Simulation summary

At the ωB97M-V/SMD//B3LYP-D4 with no outer waters level, [Ni(C3H4N2)(H2O)5]²⁺(aq) (octahedral, triplet, ligand bound by 1 ring N, protonated at ring N; ligand, in any protonation state: pyrazole) shows a WBI between Ni and the donor N atom in the ligand ring of 0.24, a WBI_min(Ni–OH2) of 0.15 and a highest WBI among the Ni–H2O bonds of 0.16.